Computed values

tetragonal Ag5Ca4Mg in P4/mmm, no. 123, indium incorporated on the magnesium sublattice, on 1 of 4 sublattice sites by BEEF-vdW => density of states within about 0.4 eV of the Fermi energy 0.559 states/eV per atom
trigonal CoIr2Ru3 in P-3m1, no. 164, platinum incorporated on the iridium sublattice, 5.56% Pt doping by GGA-PBEsol => density of states within about 0.4 eV of the Fermi energy 1.081 states/eV per atom, spin polarization P close to the Fermi level -4.51 %, largest on-site spin moment 1.279 Bohr magnetons